Calculated properties

According to r²SCAN, Y3InN2 in P63/mmc has a computed band gap of 0.0 eV.